Calculated properties

formula	system	method	remark	result
a-InGaZnO₄ (cooling rate 3 K/ps)	O atom (neighbours Zn at 1.95 Å (which has 4 O), In at 2.07 Å (5 O), In at 2.08 Å (4 O); 2.57 Å from the defect) at an O vacancy holding two H (charge 0; as two H on metals; the missing O was bonded to 2 In, 1 Ga and 1 Zn; nearest metals Ga at 1.7 Å, Zn at 2.0 Å, In at 2.2 Å, In at 2.6 Å and Zn at 3.3 Å)	LAK on r2SCAN geometries	such values missed their lab check; a learned potential made the glass	quadrupole coupling C_Q of ¹⁷O 5.73 MHz; field-gradient asymmetry η 0.56
amorphous In-Ga-Zn-O (In:Ga:Zn = 1:3:2)	O atom (bonded to 2 In and 1 Ga at 1.81 to 2.17 Å), defect-free, quenched sample 4	HSE06 on r2SCAN geometries	such values missed their lab check; a learned potential made the glass	quadrupole coupling C_Q of ¹⁷O 4.76 MHz
amorphous In-Ga-Zn-O (In:Ga:Zn = 4:2:3)	O atom (bonded to 2 In and 1 Ga at 1.88 to 2.17 Å), defect-free, quenched sample 4	r²SCAN	such values missed their lab check; a learned potential made the glass	quadrupole coupling C_Q of ¹⁷O 4.06 MHz; field-gradient asymmetry η 0.41
amorphous In-Ga-Zn-O (In:Ga:Zn = 3:1:2)	O atom (bonded to 3 In and 1 Ga at 1.90 to 2.33 Å), defect-free, quenched sample 5	LAK on r2SCAN geometries	such values missed their lab check; a learned potential made the glass	quadrupole coupling C_Q of ¹⁷O -1.88 MHz